Calculated properties

r2SCAN meta-GGA predicts that SnSbO4 [Cmmm] (at 300 K) has a median free path ℓ of the phonons that carry heat of 14 nm and a median lifetime of heat-carrying phonons of 4.4 ps.
r²SCAN with HSE06 band edges gives Co_Ta in Ba2InTaO6 [Fm-3m] a charge-state transition level (4−/3−) under the CBM of 0.22 eV.
r2SCAN meta-GGA gives Ti6RhIr [Cmmm] a θ_CW of -251 K.
r²SCAN+SOC gives V2Rh3Pt3 [Pm] a MAE density of 0.42 MJ/m³ and a magnetic anisotropy energy (MAE) of 0.073 meV per magnetic atom.
GW (G0W0@HSE06) predicts that CuHg2GaSe4 [I-42m] has a calculated minimum direct energy gap of 0.65 eV.
r2SCAN meta-GGA predicts that Cs2HgZn3F12 [C2/m] has an EFG V_zz (Hg) of 10.5 ×10²¹ V/m² and a quadrupole asymmetry parameter for mercury of 0.48.
r2SCAN meta-GGA gives SrIrZnSn2 [P4/nmm] an absolute value of eQV_zz/h at the iridium nucleus of 116 MHz and a highest ν_NQR(Ir) of 58.0 MHz.
r²SCAN+SOC predicts that MnCrCl6 [C2] has a μ_orb of Mn (spins ∥ b) of -0.004 Bohr magnetons, a μ_orb of Cr (spins ∥ b) of -0.015 Bohr magnetons, a m_orb(Mn) for M ∥ [0.85 0 1] of -0.003 Bohr magnetons and a m_orb(Cr) for M ∥ [0.85 0 1] of -0.015 Bohr magnetons.